DFT results

r2SCAN+D4 gives Cl2O4 (P2_12_12_1, no. 19) a lattice energy (E_latt) of 37.7 kJ mol⁻¹ and an E_latt (no dispersion correction) of 15.2 kJ mol⁻¹.
r2SCAN+D4 predicts that P4O9 (R-3, no. 148) has a lattice energy (E_latt) of 123.1 kJ mol⁻¹.
r2SCAN+rVV10 predicts that PdSe2Br6 (P-1, no. 2) has a lattice energy (E_latt) of 175.0 kJ mol⁻¹.
r2SCAN+rVV10 predicts that AuI2Br (P-1, no. 2) has a lattice energy (E_latt) of 165.3 kJ mol⁻¹.
r2SCAN+D4 gives BTeOF7 (P-1, no. 2) a lattice energy (E_latt) of 56.4 kJ mol⁻¹.
r2SCAN+D4 predicts that Si2I5 (P-1, no. 2) has a lattice energy (E_latt) of 140.1 kJ mol⁻¹.
r2SCAN+D4 gives Hg7O6F2 (C2) a lattice energy (E_latt) of 547.8 kJ mol⁻¹.
rev-vdW-DF2 predicts that AsF5 (P63/mmc) has a lattice energy (E_latt) of 32.6 kJ mol⁻¹.
r2SCAN+D4 predicts that AlBr3 (P21/c) has a lattice energy (E_latt) of 81.0 kJ mol⁻¹.
rev-vdW-DF2 predicts that TaI2Br3 (Pmmn, no. 59) has a lattice energy (E_latt) of 79.8 kJ mol⁻¹.
r2SCAN+D3 predicts that OsC3O3I2 (C2/m, no. 12) has a lattice energy (E_latt) of 136.4 kJ mol⁻¹.
r2SCAN+rVV10 gives Se10I2 (C2) a lattice energy (E_latt) of 242.6 kJ mol⁻¹.
r2SCAN+rVV10 predicts that ClF3 (Pnma, no. 62) has a lattice energy (E_latt) of 53.7 kJ mol⁻¹ and an E_latt (no dispersion correction) of 30.2 kJ mol⁻¹.
r2SCAN+D4 predicts that rhombohedral AsI3 (R-3, no. 148) has a lattice energy (E_latt) of 83.9 kJ mol⁻¹.